Simulation summary

When Ag2MgGeSe4 (I-4) is calculated with fully quasi-harmonic phonons in HSE06 (with r²SCAN's k-mesh correction), the HSE06 fully quasi-harmonic mean linear CTE at 300 K is 8.3 ×10⁻⁶ K⁻¹.
When CuZn2AlTe4 (I-42m) is calculated with fully quasi-harmonic phonons in HSE06 (with r²SCAN's k-mesh correction), the HSE06 fully quasi-harmonic mean linear CTE at 300 K is 10.0 ×10⁻⁶ K⁻¹.
We ran fully quasi-harmonic phonons in HSE06 (with r²SCAN's k-mesh correction) on Mg2CdO3 (P-3m1) and found that its HSE06 fully quasi-harmonic mean linear CTE at 300 K is 12.8 ×10⁻⁶ K⁻¹.
When olivine-type Mn2SiS4 (Pnma) is calculated with HSE06, the HSE06 fully quasi-harmonic mean linear CTE at 300 K is 12.5 ×10⁻⁶ K⁻¹ and the fraction of the positive contribution to thermal expansion canceled by modes with negative Grüneisen parameters at 300 K (HSE06) is 0.00 %.
When LuOs2Si2 (I4/mmm) is calculated with fully quasi-harmonic phonons in HSE06 (with r²SCAN's k-mesh correction), the HSE06 fully quasi-harmonic mean linear CTE at 300 K is 6.3 ×10⁻⁶ K⁻¹.
In the lab, SiO2 (amorphous) shows a linear thermal expansion coefficient of 0.55 10⁻⁶/K (bulk). When coesite (silica) (C2/c) is calculated with fully quasi-harmonic phonons in HSE06 (with r²SCAN's k-mesh correction), the HSE06 fully quasi-harmonic mean linear CTE at 300 K is 0.1 ×10⁻⁶ K⁻¹.
We ran fully quasi-harmonic phonons in HSE06+D3 (with r²SCAN's k-mesh correction) on SbSiTe3 (R-3) and found that its HSE06 fully quasi-harmonic mean linear CTE at 300 K is 11.5 ×10⁻⁶ K⁻¹.
We ran fully quasi-harmonic phonons in HSE06 (with r²SCAN's k-mesh correction) on MgAl2GeN4 (Pmn2_1) and found that its HSE06 fully quasi-harmonic mean linear CTE at 300 K is 3.5 ×10⁻⁶ K⁻¹.
As measured, TiSi (Pnma) has a linear thermal expansion coefficient of 8.8 10⁻⁶/K (293 to 643 K). When FeB-type TiSi (Pnma) is calculated with fully quasi-harmonic phonons in HSE06 (with r²SCAN's k-mesh correction), the HSE06 fully quasi-harmonic mean linear CTE at 300 K is 7.7 ×10⁻⁶ K⁻¹.
We ran fully quasi-harmonic phonons in HSE06 (with r²SCAN's k-mesh correction) on MgZn3O4 (Cm) and found that its HSE06 fully quasi-harmonic mean linear CTE at 300 K is 5.0 ×10⁻⁶ K⁻¹.
We ran fully quasi-harmonic phonons in HSE06 (with r²SCAN's k-mesh correction) on Ca2AlTaO6 (P2_1/c) and found that its HSE06 fully quasi-harmonic mean linear CTE at 300 K is 8.8 ×10⁻⁶ K⁻¹.
Experiment gives AlAs (F-43m) a linear thermal expansion coefficient of 5.2 10⁻⁶/K (300 K). We ran fully quasi-harmonic phonons in HSE06 (with r²SCAN's k-mesh correction) on aluminum arsenide (AlAs) and found that its HSE06 fully quasi-harmonic mean linear CTE at 300 K is 4.1 ×10⁻⁶ K⁻¹.
We ran HSE06 on FeN (F-43m) and found that its HSE06 fully quasi-harmonic mean linear CTE at 300 K is 2.8 ×10⁻⁶ K⁻¹ and its fraction of the positive contribution to thermal expansion canceled by modes with negative Grüneisen parameters at 300 K (HSE06) is 26 %.
When LuAlO3 (Pnma) is calculated with fully quasi-harmonic phonons in HSE06 (with r²SCAN's k-mesh correction), the HSE06 fully quasi-harmonic mean linear CTE at 300 K is 7.4 ×10⁻⁶ K⁻¹.
When chalcopyrite copper aluminum diselenide is calculated with fully quasi-harmonic phonons in HSE06 (with r²SCAN's k-mesh correction), the HSE06 fully quasi-harmonic mean linear CTE at 300 K is 9.8 ×10⁻⁶ K⁻¹.
Measurements on TaN (P-62m) find a linear thermal expansion coefficient of 3.2 10⁻⁶/K (ε, hexagonal). We ran fully quasi-harmonic phonons in HSE06 (with r²SCAN's k-mesh correction) on tantalum nitride (TaN) (P-62m) and found that its HSE06 fully quasi-harmonic mean linear CTE at 300 K is 3.9 ×10⁻⁶ K⁻¹.
We ran fully quasi-harmonic phonons in HSE06 (with r²SCAN's k-mesh correction) on calcium-ferrite-type CaGa2O4 and found that its HSE06 fully quasi-harmonic mean linear CTE at 300 K is 10.2 ×10⁻⁶ K⁻¹.
When TiMoB2 (Amm2) is calculated with fully quasi-harmonic phonons in HSE06 (with r²SCAN's k-mesh correction), the HSE06 fully quasi-harmonic mean linear CTE at 300 K is 4.9 ×10⁻⁶ K⁻¹.
We ran fully quasi-harmonic phonons in HSE06 (with r²SCAN's k-mesh correction) on lanthanum magnesium titanate (La2MgTiO6) (P2_1/c) and found that its HSE06 fully quasi-harmonic mean linear CTE at 300 K is 8.8 ×10⁻⁶ K⁻¹.
We ran fully quasi-harmonic phonons in HSE06 (with r²SCAN's k-mesh correction) on InAl2N3 (Cmc2_1) and found that its HSE06 fully quasi-harmonic mean linear CTE at 300 K is 3.4 ×10⁻⁶ K⁻¹.
We ran fully quasi-harmonic phonons in HSE06 (with r²SCAN's k-mesh correction) on Al11O15N (P1) and found that its HSE06 fully quasi-harmonic mean linear CTE at 300 K is 4.9 ×10⁻⁶ K⁻¹.
Experimentally, SnO2 (P42/mnm) has a linear thermal expansion coefficient of 4 10⁻⁶/K (298 to 623 K). We ran fully quasi-harmonic phonons in HSE06 (with r²SCAN's k-mesh correction) on α-PbO2-type tin dioxide and found that its HSE06 fully quasi-harmonic mean linear CTE at 300 K is 3.9 ×10⁻⁶ K⁻¹.